First-principles data

| Formula | Space group | System | Theory | Remark | Result |
|---|---|---|---|---|---|
| peroxide-type STH defect (q = +2) in a-InGaZnO (In/Ga/Zn = 4/1/1) | - | on atoms up to a few Å from a valence-band-edge O atom initially bound to In (2.05 Å), In (2.11 Å) and In (2.15 Å) | HSE06 | a learned potential made the glass; not checked against measurements, and a related check on crystals missed; one site in one model | transition level ε(2+/0) measured down from the CBM 1.32 eV; transition level ε(2+/0) measured from the VBM 0.97 eV |
| single cobalt adatom on Mo(110) whose surface layer is a quarter In | - | - | r2SCAN+rVV10 | the added element's arrangement is assumed | shortest distance to an Mo atom at the transition state of the lowest-barrier hop 2.32 Å; adatom z coordinate at the saddle point of the easiest hop, with the clean surface's topmost atom at z = 0 1.52 Å; Bader charge at the saddle point of the lowest-barrier hop 0.00 e; magnitude of the adatom's Hirshfeld magnetic moment (spin only) at the easiest hop's transition state 2.10 μ_B |
| aqueous [Ni(C2H4NO2)2(H2O)2] | - | octahedral, triplet, ligand bound by 2 amine N and 2 carboxyl O; ligand, in any protonation state: glycinate | B3LYP-D4/C-PCM with no outer waters | - | highest vibrational wavenumber in the harmonic approximation 3830 cm^-1 |
| reaction tmeda* → CH3N(CH3)CH2CHN(CH3)CH3* + H* on Ni/Si-terminated NiSi(010) (axes b < a < c) | - | tmeda: tetramethylethylenediamine | harmonic transition-state theory on rev-vdW-DF2 | this method missed its lab check on barriers | lg(k_fwd/s⁻¹) at 200 °C 4.5; lg(k_fwd/s⁻¹) at 300 °C 6.2; lg(k_fwd/s⁻¹) at 400 °C 7.4; 300 °C reverse rate constant per site at unit coverages, log10(k/s⁻¹) -1.2; log₁₀ of the surface reaction probability per collision from the gas phase at 300 °C -0.7 |
| gas-phase dissociative ionization e⁻ + Rh(hfac) → Rh⁺ + hfac + 2 e⁻ | - | hfac: hexafluoroacetylacetonato | r2SCAN-D4//ωB97X-D3(BJ) | not checked against measurements; a ground state's spin is unsure; an atom's spin-orbit lowering may be too small | thermodynamic threshold (T = 0 K) 11.48 eV |
| the gas-phase dissociative ionization e⁻ + OsOCl → OsCl + O⁺ + 2 e⁻ | - | - | ωB97M-V//ωB97X-D3(BJ) | not checked against measurements | thermodynamic threshold (T = 0 K) 19.63 eV |
| c-In₂O₃ | - | ruthenium interstitial, using elemental reference phases for the atomic chemical potentials | r2SCAN with HSE06 band edges | a lower state may be missing; an unsure finite-size correction; not checked against measurements | formation energy for EF in the middle of the band gap 1.18 eV; q minimizing the formation energy E_f(q) at EF = Eg/2 above the VBM 3 e |
| zincblende AlP | - | silicon interstitial, [defect] = 1×10²⁰ cm⁻³, q = +2, ignoring scattering from mobile carriers | HSE06 (partly with r2SCAN force constants) + T-matrix and Boltzmann transport | the same calculation in r2SCAN missed its lab check on dopants that give free carriers; the defect's scattering is probably a little low; rough, as an atom is too loosely held to be harmonic | mean phonon-defect scattering rate τ⁻¹ at 1 THz from the force-constant perturbation VK alone 2.7 ns⁻¹; mean phonon-defect scattering rate τ⁻¹ at 1.5 THz from the force-constant perturbation VK alone 270 ns⁻¹; mean phonon-defect scattering rate τ⁻¹ at 2 THz from the force-constant perturbation VK alone 120 ns⁻¹; mean phonon-defect scattering rate τ⁻¹ at 3 THz from the force-constant perturbation VK alone 51 ns⁻¹; mean phonon-defect scattering rate τ⁻¹ at 4 THz from the force-constant perturbation VK alone 110 ns⁻¹; mean phonon-defect scattering rate τ⁻¹ at 6 THz from the force-constant perturbation VK alone 97 ns⁻¹ |
| M-phase (P21/c) HfO₂ (-111) film with 6 layers of metal ions and vacuum on both sides | - | aluminum doping in the innermost layers, 2 Al in place of Hf plus 1 O vacancy per 44 Å², bare surfaces | r2SCAN on r2SCAN+rVV10 geometries | not checked against measurements | E_sol (α-Al2O3 and m-HfO₂ references) 1.524 eV per Al; absolute value of the change in the vacuum potential jump on dopant incorporation 0.06 eV |
| TaSi₂ | P6₂22, #180 | manganese substituting for tantalum | optB86b-vdW on r2SCAN geometries | - | Mn magnetic moment 1.03 μ_B |
| amorphous InGaZnO₄ quenched at 3 K/ps | - | Ga atom (neighbours O at 1.79, 1.84 and 1.86 Å; nearest metal Ga at 3.03 Å; 2.0 Å from the defect) at an O vacancy (charge +1; the missing O was bonded to 1 In and 2 Ga; nearest metals Ga at 1.8 Å, Ga at 2.0 Å, In at 2.5 Å, In at 3.2 Å and Ga at 3.7 Å) | r²SCAN | not checked against measurements; a learned potential made the glass; this method's Ga and In couplings were 30 to 70% too small in two measured radicals; the isotropic part lacks core polarization; this form is never the stable one in HSE06 | isotropic hyperfine parameter for ⁶⁹Ga 532 MHz; smallest-magnitude principal value of the ⁶⁹Ga hyperfine tensor 491 MHz; principal value of A(⁶⁹Ga) with the second-largest magnitude 494 MHz; largest-magnitude principal component of the gallium-69 hyperfine interaction 611 MHz |
| the reaction SiH2SiH2* → 2 SiH2* on Si-terminated C49-TiSi2(021) (axes a < c < b) | - | - | optB88-vdW//rev-vdW-DF2 | the same calculation in rev-vdW-DF2 missed its lab check; the saddle has no imaginary mode on a rigid slab; an earlier saddle may be higher | energy barrier for the surface reaction from the adsorbed initial state 0.81 eV |
| bare C54-TiSi₂(001) surface relative to amorphous SiO₂ (OH density 4.1 nm⁻²) | - | initial uptake of (ethylcyclopentadienyl)(pyrrolyl)ruthenium with no inhibitor, gas-phase precursor at a pressure of 10 Pa | transition-state theory on optB88-vdW//r2SCAN+rVV10 (no better than guessing on published processes) | r2SCAN+rVV10 missed its lab check on sticking probabilities; first steps on ideal surfaces, not a film's selectivity; one patch of a glass that a learned potential made; the limits are for a further step that takes 1 s or no time; the slab has a lower form; this approach missed its lab check on selectivity; uptake on SiO2 is rough; uptake on TiSi2(001) may be too high | lower bound on log10 of the TiSi₂(001):SiO₂ uptake-rate ratio at 250 °C 0.0; upper-bound log10 uptake-rate ratio TiSi₂(001)/SiO₂ at 250 °C 2.4 |
| β-Si₃N₄ (0001) with surface densities of 6.0 nm⁻² for NH₂ and 6.0 nm⁻² for NH | - | Al atom (bonded to H and 2 C, and to N of the surface) of intact adsorbed AlHMe2, surface coverage 0.67 nm⁻² | HSE06 ΔSCF on r2SCAN+rVV10 geometries | its lab check passed, but had no case like this; its calibration, in a metal, may not carry over | binding energy Eb of the aluminum 2p3/2 level with respect to the vacuum level of the surface without adsorbates (calibrated to one measured line) 76.23 eV |
| amorphous HfO₂ with 6.7 OH per 100 Å² of surface | - | reaction O-H* + HfCp(NMe2)3 → O-Hf(C5H5)(NMe2)2* + HNMe2 (HfCp(NMe2)3 = (cyclopentadienyl)tris(dimethylamido)hafnium) at a full inhibitor layer of trimethoxy(propyl)silane (bound by Si(nPr)(OMe)3 + H* → SiC5H13O2* + CH4O; 2.5 per nm²), less one molecule per cell,, A = 1.19 nm² per cell | r2SCAN+rVV10 | one patch of a glass that a learned potential made | Bader partial charge on the reacting O atom in the transition-state structure -1.33 e; Bader partial charge on the reacting H atom in the transition-state structure 0.59 e; Bader partial charge on the reacting Hf atom in the transition-state structure 2.40 e; Bader partial charge on the reacting N atom in the transition-state structure -1.26 e |
| Rh | Fm-3m, #225 | freestanding 2.2 nm thick membrane with (111) surface orientation, made, 10 ML thick | RPBE on rescaled r2SCAN geometries | this method missed its lab check on elements' work functions | Φ 4.95 eV |
| In + Re system (two neutral atoms in free space) | - | for the lowest-energy unrestricted determinant found | scalar-relativistic r2SCAN | - | ⟨S²⟩ at 1.5 Å 2.04; ⟨S²⟩ at 1.6 Å 2.53; ⟨S²⟩ at 1.8 Å 6.11; ⟨S²⟩ at 2 Å 6.16; ⟨S²⟩ at 2.2 Å 6.26; ⟨S²⟩ at 2.4 Å 6.11 |
| reaction Cu(CF3C(O)CC(CF3)O)(hfac)* → Cu(hfac)* + CF3C(O)CC(CF3)O* on Cu(111) | - | hfac: hexafluoroacetylacetonate | RPBE//rev-vdW-DF2 | this method puts whole depositions too far uphill | energy of reaction with all species adsorbed separately -0.48 eV |
| gas-phase dissociative ionization e⁻ + SnF4(NHMe2) → SnF3(NHMe2)⁺ + F + 2 e⁻ | - | - | PBE0-D3(BJ)//ωB97X-D3(BJ) | not checked against measurements | thermodynamic threshold (T = 0 K) 12.00 eV |
| sinoite (Si₂N₂O) | - | nitrogen antisite on the oxygen site, charge +1, spin 1, about Cs symmetry, nucleus: N with 3 Si at 1.69 to 1.74 Å, 2.73 Å from the atom with the most spin, mean of 2 alike | DD-PBE0 on HSE06 geometries | HSE06, which gave the structure, may spread the hole too far | isotropic ¹⁴N hfcc 3.77 MHz; b(¹⁴N) in A∥ = a + 2b 2.27 MHz; CQ(¹⁴N) -1.81 MHz; Voronoi spin population of the atom 0.075 electrons |
| single gallium atom substituted into the tungsten lattice 4.6 Å beneath the (100) face | - | - | r2SCAN+rVV10 on rescaled rev-vdW-DF2 geometries | the same calculation in rev-vdW-DF2 missed its lab check on pure metals | Ga-on-W defect formation energy E_f (chemical potentials: gas-phase GaH₃ − 3/2 H₂ for Ga, elemental solid for W) -0.49 eV |
| GaN:Gd (8.33 cat%), layered hexagonal structure with the layers fixed flat | - | wz (0001) in-plane lattice, ε∥ = -1%, 1 SQS, Ga₄₄Gd₄N₄₈ | GGA-PBEsol | not checked against measurements | relative energy with respect to the wurtzite film 528.2 meV per formula unit |
| Se-substituted InP (F-43m, 1.56% Se occupancy on the P site, 3.1×10²⁰ cm⁻³) | - | periodically arranged neutral impurities, cell dimensions from r2SCAN+rVV10 for the undoped crystal, no spin-orbit interaction | LAK on r2SCAN geometries | not checked against measurements; the sampled k-points may miss some valleys | Fermi level relative to the conduction band minimum of the undoped host at the same electron concentration with a jellium background 0.728 eV |
| gallium zinc oxide (amorphous, 1 Ga per 1 Zn) | - | Ga atom (bonded to 4 O at 1.82 to 1.91 Å), quenched sample no. 2, free of defects | r2SCAN with semicore states | such values missed their lab check; a learned potential made the glass | nuclear quadrupole coupling constant C_Q of ⁷¹Ga -18.0 MHz |